Relaxed structures from a DFT study of the reaction O-Zr(MeCp)2(OMe)* + NH3 → O-Zr(MeCp)2(NH2)* + MeOH (co-reactant's ligand exchange; following O-H* + Zr(MeCp)2Me(OMe) → O-Zr(MeCp)2(OMe)* + CH4; the grafted Zr is bonded to one O of the surface) on α-cristobalite SiO2(101) with 4.9 single silanols per nm²

They can include metastable forms, forms that only their symmetry keeps from distorting, and reference structures, such as a clean host or a free molecule. Many lattices were held, and may come from another functional. Learned potentials proposed many of the starting structures, and made any amorphous part.

A slab (12 C, 31 H, 1 N, 64 O, 32 Si and 1 Zr atoms), relaxed in r2SCAN+rVV10 with the first 40 atoms held:
141
Lattice="12.8567 0 0 -2.0524 12.6918 0 0 0 27.5" pbc="T T F"
H 7.08 2.814 6
H 3.353 5.987 6
H -0.375 9.16 6
H 8.755 12.333 6
H 1.73 0.184 6.474
H 10.859 3.357 6.474
H 7.132 6.53 6.474
H 3.405 9.703 6.474
O 5.86 1.102 7.332
O 2.133 4.275 7.332
O 11.262 7.448 7.332
O 7.535 10.621 7.332
Si 6.589 2.542 7.355
Si 2.862 5.715 7.355
Si -0.866 8.888 7.355
Si 8.264 12.061 7.355
Si 2.254 0.294 7.843
O 9.266 0.518 7.774
Si 11.383 3.467 7.843
O 5.539 3.691 7.774
Si 7.656 6.64 7.843
O 1.812 6.864 7.774
Si 3.929 9.813 7.843
O 10.942 10.037 7.774
O 0 2.816 7.898
O 9.129 5.989 7.898
O 5.402 9.162 7.898
O 1.675 12.335 7.898
Si 5.232 0.017 8.345
O 2.383 1.84 8.29
Si 1.505 3.19 8.345
O 11.512 5.013 8.29
Si 10.634 6.363 8.345
O 7.785 8.186 8.29
Si 6.907 9.536 8.345
O 4.058 11.358 8.29
O 7.806 2.577 8.414
O 4.078 5.75 8.414
O 0.351 8.923 8.414
O 9.48 12.096 8.414
Si 9.11 1.722 8.845
Si 10.772 11.238 8.847
O 10.409 2.68 8.864
Si 5.377 4.888 8.853
O 6.679 5.847 8.867
Si 1.652 8.067 8.862
O 2.956 9.021 8.866
O -0.772 12.184 8.87
O 5.281 0.649 9.822
O 1.554 3.818 9.831
O 10.682 7.007 9.821
O 6.871 10.174 9.837
O 8.954 1.14 10.34
O 5.19 4.275 10.339
O 10.484 10.67 10.33
O 1.475 7.524 10.378
O 0.171 2.082 11.229
O 9.227 5.303 11.185
Si 4.643 0.376 11.272
Si 0.924 3.519 11.281
Si 10.016 6.717 11.255
O 5.521 8.49 11.317
Si 6.275 9.927 11.321
O 1.831 11.633 11.252
O 3.585 1.554 11.592
O -0.122 4.698 11.638
O 8.988 7.906 11.613
O -0.312 10.155 11.847
Si 11.07 10.799 11.829
O 5.261 11.097 11.774
Si 9.461 1.351 11.861
Si 5.686 4.464 11.868
Si 1.94 7.69 11.926
O 10.929 0.727 12.114
O 7.174 3.87 12.095
O 5.782 6.028 12.237
O 3.419 7.092 12.16
O 9.583 2.917 12.252
Si 8.716 4.276 12.334
Si 1.166 10.61 12.322
O -1.622 12.347 12.282
O 5.806 0.445 12.384
Si 12.484 1.058 12.367
O 2.076 3.524 12.417
O 11.174 6.702 12.384
Si 4.978 7.419 12.411
O 2.013 9.238 12.396
O 7.503 9.948 12.378
Si 8.782 9.041 12.749
O 8.414 0.591 12.809
Si 3.396 2.647 12.781
O 4.678 3.645 12.839
Si -0.363 5.844 12.757
O 0.902 6.847 12.843
O 10.089 9.996 12.839
Si 5.069 12.302 12.855
O -0.142 1.739 13.835
O 8.914 4.992 13.791
O 1.14 11.311 13.79
H 0.921 12.253 13.81
O 5.214 7.991 13.914
H 0.776 1.732 14.149
O 3.08 1.896 14.173
H 9.808 4.929 14.158
O -0.717 5.139 14.186
H 6.142 8.107 14.165
O 8.419 8.323 14.169
H 7.125 2.388 14.325
H -0.372 4.248 14.321
H 8.722 7.412 14.277
O 4.849 11.825 14.362
H 3.756 1.388 14.777
H 3.085 9.387 14.88
H 9.256 0.978 15.177
C 7.349 2.122 15.35
H 4.801 3.292 15.542
C 8.474 1.388 15.802
N 4.464 0.484 15.936
C 2.72 9.428 15.907
H 5.637 9.599 15.928
H 1.73 9.888 15.898
H 1.809 12.354 15.924
Zr 4.478 12.547 16.201
H 2.607 8.395 16.254
C 6.556 2.466 16.472
C 5.371 3.368 16.469
H 5.702 4.408 16.561
H 4.102 1.07 16.687
C 5.085 10.117 16.699
C 3.674 10.165 16.785
C 8.362 1.244 17.202
H 4.702 3.168 17.311
C 7.167 1.891 17.611
C 5.635 10.913 17.726
H 9.067 0.741 17.847
C 3.357 10.998 17.891
H 6.688 11.059 17.917
H 2.356 11.24 18.225
C 4.558 11.461 18.472
H 6.803 1.976 18.627
H 4.643 12.11 19.333

A slab (12 C, 31 H, 1 N, 64 O, 32 Si and 1 Zr atoms), relaxed in r2SCAN+rVV10 with the first 40 atoms held:
141
Lattice="12.8567 0 0 -2.0524 12.6918 0 0 0 27.5" pbc="T T F"
H 7.08 2.814 6
H 3.353 5.987 6
H -0.375 9.16 6
H 8.755 12.333 6
H 1.73 0.184 6.474
H 10.859 3.357 6.474
H 7.132 6.53 6.474
H 3.405 9.703 6.474
O 5.86 1.102 7.332
O 2.133 4.275 7.332
O 11.262 7.448 7.332
O 7.535 10.621 7.332
Si 6.589 2.542 7.355
Si 2.862 5.715 7.355
Si -0.866 8.888 7.355
Si 8.264 12.061 7.355
Si 2.254 0.294 7.843
O 9.266 0.518 7.774
Si 11.383 3.467 7.843
O 5.539 3.691 7.774
Si 7.656 6.64 7.843
O 1.812 6.864 7.774
Si 3.929 9.813 7.843
O 10.942 10.037 7.774
O 0 2.816 7.898
O 9.129 5.989 7.898
O 5.402 9.162 7.898
O 1.675 12.335 7.898
Si 5.232 0.017 8.345
O 2.383 1.84 8.29
Si 1.505 3.19 8.345
O 11.512 5.013 8.29
Si 10.634 6.363 8.345
O 7.785 8.186 8.29
Si 6.907 9.536 8.345
O 4.058 11.358 8.29
O 7.806 2.577 8.414
O 4.078 5.75 8.414
O 0.351 8.923 8.414
O 9.48 12.096 8.414
Si 9.11 1.723 8.844
O 10.409 2.681 8.864
Si 5.378 4.889 8.85
O 6.679 5.848 8.866
Si 1.652 8.065 8.859
O 2.954 9.021 8.866
Si 10.776 11.237 8.851
O -0.773 12.188 8.869
O 5.259 0.645 9.83
O 1.543 3.835 9.822
O 10.677 7.01 9.82
O 6.873 10.178 9.834
O 8.95 1.144 10.34
O 5.194 4.272 10.334
O 10.529 10.658 10.338
O 1.472 7.498 10.364
O 0.14 2.126 11.232
O 9.197 5.342 11.199
Si 4.619 0.399 11.286
Si 0.892 3.561 11.266
Si 9.998 6.75 11.253
O 5.474 8.528 11.308
Si 6.252 9.95 11.31
O 1.807 11.66 11.295
O 3.58 1.596 11.611
O -0.151 4.747 11.608
O 8.981 7.953 11.593
O 5.252 11.144 11.735
Si 9.448 1.376 11.861
Si 5.686 4.492 11.86
Si 1.939 7.688 11.907
Si 11.069 10.827 11.855
O -0.319 10.178 11.973
O 10.912 0.754 12.13
O 7.163 3.886 12.115
O 9.575 2.946 12.233
O 5.797 6.062 12.193
O 3.41 7.071 12.156
Si 8.705 4.3 12.343
O 2.041 9.244 12.326
O -1.641 12.385 12.255
O 5.778 0.459 12.408
Si 12.469 1.09 12.368
O 2.053 3.595 12.392
O 11.15 6.739 12.39
Si 4.964 7.433 12.394
O 7.465 9.963 12.384
Si 1.184 10.616 12.372
Si -0.382 5.878 12.746
Si 8.759 9.073 12.743
O 8.389 0.631 12.809
Si 3.367 2.722 12.759
O 4.656 3.706 12.834
O 0.885 6.876 12.837
O 10.051 10.044 12.845
Si 5.06 12.32 12.846
O -0.144 1.767 13.835
O 8.915 4.998 13.805
O 1.145 11.273 13.849
O 5.208 7.985 13.902
H 6.14 8.087 14.146
H 0.772 1.726 14.152
O 3.016 2.048 14.191
H 9.816 4.945 14.156
O -0.731 5.154 14.167
O 8.399 8.335 14.155
H 1.863 11.823 14.196
H 7.075 2.361 14.344
H -0.375 4.266 14.298
H 8.729 7.435 14.269
O 4.854 11.798 14.338
H 3.597 1.364 14.596
H 3.052 9.286 14.949
H 9.24 0.988 15.171
C 7.306 2.085 15.365
H 4.753 3.232 15.575
C 8.452 1.373 15.804
H 5.654 9.552 15.802
N 4.482 0.291 15.978
C 2.742 9.354 15.993
H 1.759 9.829 16.03
Zr 4.505 12.476 16.211
H 1.739 12.288 16.252
H 4.166 1.162 16.393
H 2.629 8.33 16.364
C 6.515 2.401 16.494
C 5.314 3.283 16.509
H 5.626 4.325 16.637
C 5.157 10.049 16.621
C 3.755 10.089 16.808
C 8.355 1.221 17.204
H 4.643 3.048 17.341
C 7.147 1.832 17.626
C 5.775 10.83 17.62
H 6.839 10.984 17.734
H 9.075 0.728 17.841
C 3.514 10.898 17.95
H 2.54 11.13 18.362
C 4.751 11.356 18.453
H 6.785 1.898 18.645
H 4.894 11.992 19.316

A slab (12 C, 31 H, 1 N, 64 O, 32 Si and 1 Zr atoms), relaxed in r2SCAN+rVV10 with the first 40 atoms held:
141
Lattice="12.8567 0 0 -2.0524 12.6918 0 0 0 27.5" pbc="T T F"
H 7.08 2.814 6
H 3.353 5.987 6
H -0.375 9.16 6
H 8.755 12.333 6
H 1.73 0.184 6.474
H 10.859 3.357 6.474
H 7.132 6.53 6.474
H 3.405 9.703 6.474
O 5.86 1.102 7.332
O 2.133 4.275 7.332
O 11.262 7.448 7.332
O 7.535 10.621 7.332
Si 6.589 2.542 7.355
Si 2.862 5.715 7.355
Si -0.866 8.888 7.355
Si 8.264 12.061 7.355
Si 2.254 0.294 7.843
O 9.266 0.518 7.774
Si 11.383 3.467 7.843
O 5.539 3.691 7.774
Si 7.656 6.64 7.843
O 1.812 6.864 7.774
Si 3.929 9.813 7.843
O 10.942 10.037 7.774
O 0 2.816 7.898
O 9.129 5.989 7.898
O 5.402 9.162 7.898
O 1.675 12.335 7.898
Si 5.232 0.017 8.345
O 2.383 1.84 8.29
Si 1.505 3.19 8.345
O 11.512 5.013 8.29
Si 10.634 6.363 8.345
O 7.785 8.186 8.29
Si 6.907 9.536 8.345
O 4.058 11.358 8.29
O 7.806 2.577 8.414
O 4.078 5.75 8.414
O 0.351 8.923 8.414
O 9.48 12.096 8.414
Si 9.11 1.722 8.845
O 10.409 2.68 8.864
Si 5.378 4.889 8.85
O 6.678 5.848 8.866
Si 1.652 8.065 8.859
O 2.954 9.021 8.866
Si 10.775 11.237 8.851
O -0.773 12.188 8.868
O 5.258 0.647 9.829
O 1.542 3.833 9.823
O 10.677 7.011 9.82
O 6.876 10.178 9.833
O 8.949 1.145 10.341
O 5.195 4.268 10.332
O 10.524 10.657 10.336
O 1.474 7.497 10.364
O 0.14 2.126 11.235
O 9.199 5.342 11.199
Si 4.619 0.401 11.286
Si 0.893 3.561 11.268
Si 9.999 6.751 11.254
O 5.471 8.534 11.309
Si 6.254 9.954 11.31
O 1.807 11.663 11.293
O 3.581 1.598 11.614
O -0.149 4.748 11.61
O 8.981 7.952 11.594
O 5.257 11.151 11.729
Si 9.446 1.377 11.862
Si 5.688 4.493 11.857
Si 1.941 7.689 11.907
Si 11.068 10.825 11.852
O -0.319 10.176 11.96
O 10.91 0.753 12.129
O 7.165 3.887 12.115
O 9.577 2.947 12.233
O 5.801 6.066 12.178
O 3.412 7.073 12.159
Si 8.707 4.301 12.343
O 2.042 9.246 12.322
O -1.643 12.383 12.254
O 5.777 0.461 12.408
Si 12.467 1.087 12.369
O 2.054 3.595 12.395
O 11.152 6.741 12.389
Si 4.967 7.433 12.391
O 7.466 9.964 12.383
Si 1.181 10.616 12.366
Si -0.381 5.88 12.746
Si 8.76 9.073 12.743
O 8.386 0.637 12.814
Si 3.371 2.725 12.76
O 4.659 3.712 12.835
O 0.888 6.879 12.837
O 10.053 10.042 12.844
Si 5.059 12.322 12.845
O -0.148 1.763 13.837
O 8.917 5 13.805
O 1.129 11.269 13.844
O 5.22 7.975 13.902
H 6.153 8.075 14.142
H 0.767 1.723 14.155
O 3.025 2.052 14.194
H 9.818 4.946 14.157
O -0.73 5.159 14.168
O 8.397 8.337 14.156
H 1.838 11.825 14.202
H -0.372 4.273 14.303
H 8.732 7.439 14.273
O 4.849 11.788 14.332
H 6.997 2.366 14.395
H 3.6 1.358 14.589
H 3.049 9.29 14.878
H 9.19 0.998 15.149
C 7.25 2.068 15.405
H 4.693 3.193 15.689
C 8.412 1.36 15.806
H 5.65 9.525 15.785
C 2.738 9.31 15.924
N 4.46 0.244 15.971
H 1.745 9.76 15.979
H 1.719 12.236 16.236
Zr 4.482 12.435 16.213
H 2.649 8.269 16.252
H 4.139 1.107 16.4
C 6.476 2.348 16.557
C 5.265 3.215 16.618
C 5.138 10.008 16.603
H 5.566 4.255 16.783
C 3.733 10.037 16.767
C 8.342 1.172 17.203
H 4.606 2.94 17.448
C 5.735 10.777 17.623
C 7.136 1.76 17.663
H 9.08 0.673 17.814
H 6.796 10.933 17.759
C 3.469 10.829 17.916
H 2.487 11.051 18.314
C 4.695 11.288 18.446
H 6.794 1.799 18.689
H 4.82 11.912 19.32

A slab (12 C, 31 H, 1 N, 64 O, 32 Si and 1 Zr atoms), relaxed in r2SCAN+rVV10 with the first 40 atoms held:
141
Lattice="12.8567 0 0 -2.0524 12.6918 0 0 0 27.5" pbc="T T F"
H 7.08 2.814 6
H 3.353 5.987 6
H -0.375 9.16 6
H 8.755 12.333 6
H 1.73 0.184 6.474
H 10.859 3.357 6.474
H 7.132 6.53 6.474
H 3.405 9.703 6.474
O 5.86 1.102 7.332
O 2.133 4.275 7.332
O 11.262 7.448 7.332
O 7.535 10.621 7.332
Si 6.589 2.542 7.355
Si 2.862 5.715 7.355
Si -0.866 8.888 7.355
Si 8.264 12.061 7.355
Si 2.254 0.294 7.843
O 9.266 0.518 7.774
Si 11.383 3.467 7.843
O 5.539 3.691 7.774
Si 7.656 6.64 7.843
O 1.812 6.864 7.774
Si 3.929 9.813 7.843
O 10.942 10.037 7.774
O 0 2.816 7.898
O 9.129 5.989 7.898
O 5.402 9.162 7.898
O 1.675 12.335 7.898
Si 5.232 0.017 8.345
O 2.383 1.84 8.29
Si 1.505 3.19 8.345
O 11.512 5.013 8.29
Si 10.634 6.363 8.345
O 7.785 8.186 8.29
Si 6.907 9.536 8.345
O 4.058 11.358 8.29
O 7.806 2.577 8.414
O 4.078 5.75 8.414
O 0.351 8.923 8.414
O 9.48 12.096 8.414
Si 9.11 1.722 8.847
O 10.409 2.681 8.865
Si 5.378 4.89 8.852
O 6.679 5.849 8.866
Si 1.651 8.065 8.856
O 2.954 9.021 8.867
Si 10.776 11.237 8.851
O -0.773 12.189 8.869
O 5.245 0.645 9.83
O 1.54 3.839 9.82
O 10.669 7.013 9.82
O 6.888 10.178 9.832
O 8.953 1.144 10.344
O 5.201 4.283 10.34
O 10.537 10.659 10.339
O 1.459 7.489 10.354
O 0.134 2.141 11.236
O 9.186 5.36 11.214
Si 4.613 0.425 11.294
Si 0.884 3.577 11.264
Si 9.992 6.765 11.257
O 5.465 8.551 11.31
Si 6.253 9.967 11.303
O 1.792 11.692 11.337
O 3.585 1.632 11.616
O -0.161 4.762 11.599
O 8.98 7.973 11.599
O 5.26 11.178 11.69
Si 9.447 1.384 11.866
Si 5.687 4.516 11.868
Si 1.937 7.684 11.892
Si 11.073 10.838 11.856
O -0.318 10.183 11.989
O 10.911 0.764 12.142
O 7.158 3.902 12.138
O 3.407 7.06 12.124
O 9.571 2.956 12.225
O 5.806 6.09 12.191
O -1.635 12.398 12.248
O 2.049 9.242 12.296
O 5.785 0.491 12.4
Si 12.47 1.1 12.372
O 2.044 3.622 12.39
Si 8.703 4.31 12.354
O 11.147 6.756 12.391
Si 4.951 7.448 12.386
O 7.455 9.978 12.389
Si 1.19 10.609 12.386
Si -0.387 5.891 12.741
Si 8.756 9.095 12.748
O 8.387 0.643 12.822
Si 3.363 2.759 12.762
O 4.647 3.747 12.844
O 0.885 6.884 12.833
O 10.045 10.069 12.846
Si 5.057 12.33 12.822
O -0.135 1.771 13.84
O 8.925 4.991 13.823
O 5.141 8.004 13.899
O 1.183 11.196 13.894
H 0.787 1.749 14.143
O 3.006 2.084 14.192
H 9.835 4.953 14.154
O -0.737 5.166 14.161
H 6.051 8.181 14.173
O 8.406 8.368 14.167
H 1.823 11.855 14.206
H -0.364 4.288 14.304
H 8.724 7.464 14.282
O 4.829 11.749 14.288
H 3.585 1.39 14.59
H 7.085 2.314 14.568
H 9.173 0.742 15.195
H 3.619 9.303 15.356
C 7.315 1.917 15.55
N 4.409 0.287 15.912
C 8.423 1.102 15.884
H 4.848 3.177 15.911
H 6.112 9.709 16.237
H 1.109 10.229 16.176
Zr 4.369 12.287 16.176
H 1.588 12.373 16.181
H 4.197 1.189 16.326
C 3.882 9.789 16.286
C 6.561 2.153 16.726
C 5.205 10.002 16.749
C 5.41 3.093 16.846
H 5.777 4.098 17.082
C 1.498 10.223 17.197
C 2.984 10.34 17.227
C 8.337 0.795 17.257
H 4.724 2.808 17.65
H 1.191 9.277 17.654
H 9.049 0.206 17.817
C 7.173 1.427 17.775
H 1.018 11.023 17.768
C 5.127 10.697 17.978
C 3.759 10.933 18.258
H 5.96 10.991 18.599
H 6.834 1.398 18.803
H 3.364 11.443 19.128

A slab (12 C, 31 H, 1 N, 64 O, 32 Si and 1 Zr atoms), relaxed in r2SCAN+rVV10 with the first 40 atoms held:
141
Lattice="12.8567 0 0 -2.0524 12.6918 0 0 0 27.5" pbc="T T F"
H 7.08 2.814 6
H 3.353 5.987 6
H -0.375 9.16 6
H 8.755 12.333 6
H 1.73 0.184 6.474
H 10.859 3.357 6.474
H 7.132 6.53 6.474
H 3.405 9.703 6.474
O 5.86 1.102 7.332
O 2.133 4.275 7.332
O 11.262 7.448 7.332
O 7.535 10.621 7.332
Si 6.589 2.542 7.355
Si 2.862 5.715 7.355
Si -0.866 8.888 7.355
Si 8.264 12.061 7.355
Si 2.254 0.294 7.843
O 9.266 0.518 7.774
Si 11.383 3.467 7.843
O 5.539 3.691 7.774
Si 7.656 6.64 7.843
O 1.812 6.864 7.774
Si 3.929 9.813 7.843
O 10.942 10.037 7.774
O 0 2.816 7.898
O 9.129 5.989 7.898
O 5.402 9.162 7.898
O 1.675 12.335 7.898
Si 5.232 0.017 8.345
O 2.383 1.84 8.29
Si 1.505 3.19 8.345
O 11.512 5.013 8.29
Si 10.634 6.363 8.345
O 7.785 8.186 8.29
Si 6.907 9.536 8.345
O 4.058 11.358 8.29
O 7.806 2.577 8.414
O 4.078 5.75 8.414
O 0.351 8.923 8.414
O 9.48 12.096 8.414
Si 9.109 1.723 8.845
O 10.409 2.68 8.865
Si 5.376 4.886 8.852
O 6.677 5.846 8.868
Si 1.652 8.069 8.864
O 2.958 9.018 8.865
Si 10.776 11.238 8.851
O -0.773 12.189 8.868
O 5.292 0.641 9.827
O 1.532 3.842 9.818
O 10.666 7.002 9.825
O 6.882 10.169 9.835
O 8.935 1.147 10.339
O 5.18 4.252 10.328
O 10.532 10.672 10.343
O 1.471 7.553 10.391
O 0.088 2.155 11.219
O 9.158 5.36 11.214
O 1.809 11.633 11.234
Si 4.622 0.37 11.264
Si 0.865 3.577 11.255
Si 9.977 6.758 11.256
O 5.468 8.526 11.311
Si 6.246 9.951 11.306
O 3.562 1.569 11.539
O -0.155 4.779 11.602
O 8.975 7.977 11.588
O 5.248 11.156 11.696
Si 9.41 1.387 11.865
Si 5.648 4.467 11.863
Si 1.916 7.737 11.945
Si 11.057 10.862 11.863
O -0.326 10.237 12.003
O 10.873 0.763 12.142
O 7.131 3.883 12.133
O 9.548 2.959 12.227
O 5.739 6.04 12.179
O 3.385 7.122 12.199
O -1.671 12.425 12.262
O 5.745 0.428 12.422
Si 12.424 1.122 12.363
O 2.036 3.581 12.374
Si 8.671 4.308 12.353
O 11.125 6.746 12.398
Si 4.954 7.434 12.398
O 2.007 9.283 12.42
O 7.449 9.972 12.39
Si 1.181 10.677 12.394
Si 3.337 2.673 12.698
Si 8.752 9.093 12.741
O 8.343 0.653 12.811
O 4.617 3.661 12.828
Si -0.4 5.896 12.751
O 10.037 10.072 12.846
Si 5.044 12.301 12.84
O 0.856 6.907 12.852
O -0.19 1.825 13.821
O 8.885 4.997 13.819
O 1.15 11.504 13.781
O 5.259 7.959 13.903
H 3.085 0.908 14.013
H 0.728 1.803 14.132
O 2.988 1.874 14.084
H 6.201 8.024 14.12
H 9.788 4.943 14.166
O -0.74 5.153 14.163
O 8.397 8.351 14.154
H -0.423 4.246 14.263
H 8.757 7.465 14.283
O 4.891 11.712 14.309
H 6.777 2.24 14.491
H 1.828 11.657 14.501
H 3.096 9.226 14.839
H 9.095 1.055 15.179
C 7.064 1.929 15.488
H 5.805 9.431 15.654
H 4.43 2.796 15.816
H 4.055 0.658 15.93
C 8.295 1.322 15.855
C 2.895 9.083 15.902
N 2.406 12.424 16.032
H 2.922 8.005 16.087
H 1.882 9.433 16.115
Zr 4.508 12.219 16.232
C 5.303 9.841 16.515
H 1.755 11.881 16.588
C 6.28 2.092 16.655
C 3.908 9.789 16.743
C 4.983 2.818 16.757
H 5.166 3.871 16.998
C 8.262 1.083 17.244
H 4.349 2.407 17.546
C 5.906 10.606 17.536
H 6.963 10.819 17.627
C 7.008 1.532 17.734
H 9.05 0.633 17.83
C 3.662 10.518 17.94
H 2.691 10.667 18.395
C 4.884 11.02 18.43
H 6.675 1.502 18.764
H 5.018 11.616 19.322
